Simulation summary

Q: What does r²SCAN+rVV10 give for a bilayer of GaSe-type GaInS2 (S-In-Ga-S from the bottom) on HfSe2 sliding from AbC AccA to AbC BaaB stacking (sites lettered from the bottom, anions in capitals, strained to a common lattice) (remark: not checked against measurements)?
A: The interlayer binding energy (in AbC AccA stacking) is 16.39 meV/Å², the sliding barrier per unit cell out of AbC AccA stacking is 19.98 meV per unit cell, the sliding barrier normalized by interface area, starting from AbC AccA stacking is 1.660 meV/Å^2 and the sliding barrier height leaving AbC BaaB stacking is 8.08 meV per unit cell.

Task: estimate the PBE0-D3(BJ)//ωB97X-D3(BJ) result for the gas-phase protolysis ScCp2Cl + HCOOH → Sc(HCOO)Cp2 + HCl (remark: the same calculation in ωB97M-V missed its lab check on transition metals' reaction enthalpies).
Answer: ΔH of reaction at 298 K -22.6 kJ/mol

Q: What does PBEsol ΔSCF on r²SCAN+rVV10 geometries give for a Cl atom (in Cl4Ta; bonded to Ta, and to Pt of the surface; one of 2 alike) of the adsorbed product of the step TaCl5 → TaCl4* + Cl* on bare Pt(111) (coverage 0.94 per nm²) (remark: its lab check passed, but had no case like this; the program warned about the relaxation's electronic state; the product may have lower forms)?
A: The Cl 2p3/2 binding energy (referenced to the Fermi level, calibrated to one measured line) is 198.03 eV.

Q: What does PBEsol give for the band of the torsion of CH3 bonded to Si (mixed with the motion of the slab's own bonds; the higher in wavenumber of 2 such; one mode per cell) at the reacting site after the step SiMe3Cl → SiMe3* + Cl* on Al2O3(0001) (α phase, bare surface) (A_cell = 1.4 nm²) (remark: such values missed their lab check in r2SCAN+rVV10; other bonds also changed, which the equation doesn't show; the product may have lower forms; less sure, as it couples to atoms that were held)?
A: The harm. freq. is 387 1/cm.

Q: What does r2SCAN give for a Ga atom (bonded to 5 O at 1.87 to 2.01 Å) in a-Ga-Zn-O (cation ratio Ga:Zn = 5:1) (pristine structure from quench run 8) (remark: such values missed their lab check; a learned potential made the glass)?
A: The C_Q (e²qQ/h) of ⁷¹Ga is 23.9 MHz and the quadrupole asymmetry parameter η is 0.18.

Q: What does r²SCAN ΔSCF on r²SCAN+rVV10 geometries give for a Cl atom (in ClH2Si; bonded to Si, and to La of the surface) of reacted SiH2Cl2 (split into ClH2Si (on La and O) and Cl (on La)) on clean (0001) surface of hexagonal La2O3 (surface coverage 0.83 nm⁻²) (remark: not checked against measurements; other products may be lower)?
A: The Cl 2p3/2 binding-energy shift excluding final-state relaxation, relative to Cl bound to Si in gaseous SiH2Cl2 is -0.81 eV.

Task: estimate the result of a mean-field microkinetic model on optB88-vdW//rev-vdW-DF2 (worse than guessing on published processes) for thermal ALD of HfN on Hf/N-terminated HfN(100) using HfF4 and then (CH3)2NNH2 (doses: 10 Pa for 2 s then 100 Pa for 10 s, with 5 s purges) (remark: this model missed its lab check; the model lacks some of a nitride's states, so a lack of growth may be false; no growth of HfN; that may be false, as this functional puts deposition too far uphill).
Answer: net Hf gain per ALD cycle at a substrate temperature of 100 °C 0.00 atoms/nm², net N gain per ALD cycle at a substrate temperature of 100 °C 0.00 atoms/nm², net Hf gain per ALD cycle at a substrate temperature of 200 °C 0.00 atoms/nm², net N gain per ALD cycle at a substrate temperature of 200 °C 0.00 atoms/nm², net Hf gain per ALD cycle at a substrate temperature of 300 °C 0.00 atoms/nm² and net N gain per ALD cycle at a substrate temperature of 300 °C 0.00 atoms/nm²

Task: estimate the optB88-vdW on rev-vdW-DF2 geometries result for an ordered monolayer of the phosphonic acid C4H11O3P (R-PO(OH)2 → RPO3H* + H*, R = butyl, H* on a surface anion) on adsorbate-free rutile-type GeO2(110) (3.74 × 10¹⁴ molecules/cm², 2 per cell) (remark: not checked against measurements; sensitive to the slab's thickness; a proton has passed between the heads, so the equation gives their average form).
Answer: grafting energy per molecule from the vapour onto the ungrafted surface (favourable when negative) -3.03 eV

Task: estimate the r²SCAN+rVV10//rev-vdW-DF2 result for atomic H on CH3C-precovered Ir(111) (5.0 CH3C/nm²) (lateral cell area: 1.61 nm²) (remark: the same calculation in rev-vdW-DF2 missed its lab check on clean surfaces).
Answer: formation energy relative to H2(g) -0.56 eV

Task: estimate the DD-PBE0 on HSE06 geometries result for a Cr_C center in C (Fd-3m) (charge -1, spin 1/2, about D2d symmetry, nucleus: C with 4 C at 1.54 to 1.56 Å, 2.96 Å from the atom with the most spin, mean of 4 alike).
Answer: isotropic ¹³C hyperfine coupling constant 0.22 MHz, b(¹³C) (where A∥ = a + 2b) 0.86 MHz and local spin population from Voronoi analysis 0.001 electrons

Q: What does rev-vdW-DF2 give for the reaction Ti(CH3)2Cp2* + H* → Ti(CH3)Cp2* + CH4* on Si-terminated C54-TiSi2(111) precovered with 13.2 H per nm² (lateral cell area: 1.82 nm²) (remark: this method missed its lab check on clean surfaces' barriers; the surface itself rearranges; the layer rearranges into a lower form than its reference; the layer has a lower arrangement that the search missed; the search may have missed a lower arrangement of the layer; may include a further rebuilding of the surface; only an estimate, as no saddle converged)?
A: The barrier height from the separately adsorbed reactants is 1.06 eV.

Q: What does HSE06 give for a nearest-neighbor Zn_In–N_O pair in c-In2O3 (charge -1, spin 1/2, on the In site with 6 O at a mean 2.19 Å, about C1 symmetry, nucleus: In with 5 O at 2.15 to 2.28 Å and 1 N at 2.16 Å, 2.16 Å from the atom with the most spin)?
A: The e²Qq/h of ¹¹⁵In is -122 MHz, the η is 0.65, the local spin population from Voronoi analysis is -0.005 electrons, the spin-up minus spin-down s occupation in the atom's PAW sphere is -0.007 electrons, the atomic p spin population ρp (PAW sphere) is -0.006 electrons and the integrated d spin density inside the atomic PAW sphere is 0.002 electrons.

Task: estimate the r2SCAN result for an O atom (bonded to 2 In and 2 Zn; 3.61 Å from the defect) at an O vacancy (charge 0; the missing O was bonded to 2 In and 2 Zn; nearest metals Zn at 1.7 Å, In at 2.1 Å, In at 2.1 Å, Zn at 2.7 Å and Zn at 3.3 Å) in a-In-Zn-O (cation ratio In:Zn = 1:2) (remark: such values missed their lab check; a learned potential made the glass; it may ionize in a larger cell).
Answer: ¹⁷O NMR quadrupolar coupling parameter C_Q 2.35 MHz and quadrupole asymmetry parameter η 0.83

Q: What does rev-vdW-DF2 give for the reaction CH2C(CH)O* → CH2C(C)O* + H* on Al/Cu-terminated η2-CuAl(001) (axes b < c < a) (remark: not checked against measurements)?
A: The ΔE_rxn (species adsorbed separately) is 0.50 eV.

Task: estimate the r²SCAN+rVV10 result for Sb_3 on clean distorted-cubic TaN(100) (lowest total energy among the structures sampled, no cluster-surface reaction) (remark: this method missed its lab check; the slab's magnetism may be an artefact; a soft, vacancy-free slab, unlike the real crystal).
Answer: energy per atom to break the cluster up completely into isolated adatoms on the surface 0.31 eV and energy cost of splitting off one atom as an isolated adatom 0.32 eV

Q: What does r²SCAN+rVV10 give for a Cl atom (in BCl2; bonded to B) of reacted BCl3 (split into BCl2 (on C and Si) and Cl (on Si)) on 4H-SiC slab with a bare (11-20) face (surface coverage 0.93 nm⁻²) (remark: other products may be lower)?
A: The bond length d(Cl-B) is 1.75 Å and the height above the topmost non-hydrogen atom of the adsorbate-free surface is 2.2 Å.